Q: What does TASK give for an O vacancy near the interface between monoclinic ZrO2(001) and amorphous SiO2, ZrO2 on top (2.6 Å into monoclinic ZrO2 from interface 2, site bonded to 4 Zr) (remark: one site in one model; shallow levels aren't counted)?
A: The thermodynamically stable charge state at E_F = E_VBM of monoclinic ZrO2 is 2 e and the charge state of lowest formation energy, Fermi level at the CBM of monoclinic ZrO2 is 0.00 e.